Computed values

When gaseous FeF is calculated with PBE0-D3(BJ) (remark: a ground state's spin is unsure), the Fe-F distance (centre to ligand) is 1.777 Å, the intrinsic atomic orbital charge on the central Fe is 0.77 e and the Bader charge on the central Fe is 0.74 e.
When gaseous FeF2⁻ (quartet, anion of: iron difluoride) is calculated with ωB97X-D3(BJ), the Fe-F distance (center to ligand) is 1.821 Å and the F-Fe-F angle is 180 degrees.